Calculated properties

According to r²SCAN, a neutral copper-site vacancy (V_Cu) (site 1 of 3) in AgCu₅ (P4/mmm, no. 123) (54-atom supercell, Ag-rich conditions) has a formation energy E_f of 1.20 eV.
According to HSE, a neutral Nb vacancy in Nb2Pd9Zn (P4/mmm) (24-atom cell, from the pure elements) (remark: doubtful: it includes the strain energy of another functional's geometry) has a formation energy E_f of 2.91 eV.
At the HSE level, a neutral lanthanum-site vacancy (V_La) in La₂Ir₄CuAs₃ (P4̄m2, no. 115) (30-atom supercell, elemental reference states) (remark: doubtful: it includes the strain energy of another functional's geometry) shows a formation energy E_f of 5.33 eV.
According to r²SCAN, a neutral niobium antisite on the tungsten site (Nb_W) in Nb₂WMo₃ (Cmmm, no. 65) (36-atom supercell, elemental reference states) has a formation energy E_f of -0.18 eV.
At the SG4 level, a neutral palladium-site vacancy (V_Pd) (site 3 of 3) in Ca₄RhPd₃ (P4/mmm, no. 123) (32-atom supercell, elemental reference states) (remark: doubtful: it includes the strain energy of another functional's geometry) shows a formation energy E_f of 0.81 eV.
At the GGA-PBEsol level, a neutral gold antisite on the vanadium site (Au_V) in Hf₂VAuC (P4/mmm, no. 123) (30-atom supercell, elemental reference states) (remark: doubtful) shows a formation energy E_f of 1.31 eV.
According to r²SCAN, a neutral Pd vacancy (11-fold site) in ScPd5S (P4/mmm) (28-atom cell, from the pure elements) has a formation energy E_f of 1.01 eV.
At the MACE-MPA-0 (machine-learned potential) level, a neutral lanthanum antisite on the indium site (La_In) (8-fold site) in La₃Zn₈In₃ (C2/m, no. 12) (28-atom supercell, elemental reference states) shows a formation energy E_f of 0.77 eV.
At the r2SCAN+SOC level, the neutral carbon interstitial (Cᵢ) in BaPdCuSb₂ (P4/nmm, no. 129) (30-atom supercell, elemental reference states) (remark: doubtful: it includes the strain energy of another functional's geometry) shows a formation energy E_f of 2.98 eV.
According to revTPSS, a neutral tin antisite on the selenium site (Sn_Se) in Sc₄SnC₂Se (P6̄m2, no. 187) (32-atom supercell, elemental reference states) (remark: doubtful: it includes the strain energy of another functional's geometry) has a formation energy E_f of 3.63 eV.
According to AM05, a neutral S vacancy in Zn6S2Se3Te (P-4m2) (24-atom cell, from the pure elements) (remark: doubtful: it includes the strain energy of another functional's geometry) has a formation energy E_f of 3.46 eV.
At the r2SCAN+D3(BJ)-ATM level, a neutral aluminum-site vacancy (V_Al) (next to 2 As and 2 P) in Ga₂Al₂PAs₃ (Cm, no. 8) (32-atom supercell, elemental reference states) (remark: doubtful: a missing or small moment may come from starting with too little spin, or none) shows a formation energy E_f of 4.85 eV.
According to MACE-MPA-0 (machine-learned potential), a neutral Ge vacancy in Mn2CuGe (P4/mmm) (32-atom cell, from the pure elements) has a formation energy E_f of 2.34 eV.
According to GGA-PBEsol, a neutral vanadium-site vacancy (v_V) in RbVN₂ (Fd3̄m, no. 227) (32-atom supercell, elemental reference states) (remark: doubtful) has a formation energy E_f of 11.43 eV.
According to GGA-PBEsol, a neutral iridium antisite on the silicon site (Ir_Si) in TiIrSi (Pnma, no. 62) (24-atom supercell, elemental reference states) has a formation energy E_f of 2.39 eV.
According to GGA-PBEsol, the neutral copper interstitial (Cuᵢ) in scandium(III) telluride (P1̄, no. 2) (30-atom supercell, Te-rich conditions) has a formation energy E_f of 0.47 eV.
According to PBEsol+D3, a neutral magnesium-site vacancy (V_Mg) (site 1 of 3) in MgCdS₂ (P3m1, no. 156) (48-atom supercell, elemental reference states) (remark: doubtful: it includes the strain energy of another functional's geometry) has a formation energy E_f of 6.14 eV.
According to SevenNet-l3i5 (machine-learned potential), a neutral aluminum-site vacancy (V_Al) (7-fold site) in Ca₂Al₃Si₄ (P2₁, no. 4) (36-atom supercell, elemental reference states) has a formation energy E_f of -0.04 eV.
At the LDA level, the neutral strontium self-interstitial (Srᵢ) in Sr₃PtPd₈ (C2/m, no. 12) (36-atom supercell, elemental reference states) (remark: doubtful: it includes the strain energy of another functional's geometry) shows a formation energy E_f of 0.61 eV.
According to r2SCAN+SOC, a neutral niobium-site vacancy (V_Nb) (site 2 of 2) in TaNb₄C₅ (R3̄m, no. 166) (40-atom supercell, elemental reference states) has a formation energy E_f of 4.68 eV.
According to HSE, a neutral Ge vacancy (8-fold site) in SrMg4Ge3 (P4/mmm) (32-atom cell, from the pure elements) (remark: doubtful: it includes the strain energy of another functional's geometry) has a formation energy E_f of 2.31 eV.
At the HSE level, a neutral indium antisite on the magnesium site (In_Mg) in Mg₄In₄Sn (I4/mmm, no. 139) (27-atom supercell, elemental reference states) (remark: doubtful: it includes the strain energy of another functional's geometry) shows a formation energy E_f of 0.27 eV.
At the MACE-MPA-0 (machine-learned potential) level, a neutral Sc vacancy in ScZnGaAl (Pmmm) (32-atom cell, from the pure elements) shows a formation energy E_f of 2.58 eV.
According to HSE, a neutral gallium antisite on the silver site (Ga_Ag) (site 2 of 2) in Ag₆ZnGa₅ (C2/m, no. 12) (36-atom supercell, elemental reference states) (remark: doubtful: it includes the strain energy of another functional's geometry) has a formation energy E_f of 0.19 eV.
According to HSE, a neutral niobium antisite on the iron site (Nb_Fe) in Nb₄FeP (P4/mcc, no. 124) (24-atom supercell, elemental reference states) (remark: doubtful: it includes the strain energy of another functional's geometry) has a formation energy E_f of 1.49 eV.
According to HSE, a neutral magnesium-site vacancy (V_Mg) in RbMgAuTe₂ (C2/m, no. 12) (30-atom supercell, elemental reference states) (remark: doubtful: it includes the strain energy of another functional's geometry) has a formation energy E_f of 3.01 eV.
According to WC, a neutral N interstitial in MnFe8Pt2Pd (Pm) (24-atom cell, from the pure elements) (remark: not the ground state; doubtful: it includes the strain energy of another functional's geometry) has a formation energy E_f of -1.72 eV.
At the r²SCAN level, a neutral As vacancy (site 2 of 5) in In4Ga2PAs5 (Pmm2) (24-atom cell, from the pure elements) shows a formation energy E_f of 2.86 eV.
At the HSE level, a neutral iron antisite on the palladium site (Fe_Pd) in FePd₃ (P6₃/mmc, no. 194) (24-atom supercell, Fe-rich conditions) (remark: doubtful: it includes the strain energy of another functional's geometry) shows a formation energy E_f of -0.53 eV.
According to optB88-vdW, a neutral iridium antisite on the copper site (Ir_Cu) in IrCuAl₂ (Fm3̄m, no. 225) (32-atom supercell, elemental reference states) (remark: doubtful: it includes the strain energy of another functional's geometry) has a formation energy E_f of -1.59 eV.
According to r2SCAN+SOC, a neutral calcium-site vacancy (V_Ca) in CaScAu₄Al₂ (R3̄m, no. 166) (32-atom supercell, elemental reference states) (remark: doubtful: it includes the strain energy of another functional's geometry) has a formation energy E_f of 2.66 eV.
According to SevenNet-l3i5 (machine-learned potential), the neutral lithium interstitial (Liᵢ) in gadolinium fluorosulfide (P4/nmm, no. 129) (24-atom supercell, elemental reference states) has a formation energy E_f of 0.68 eV.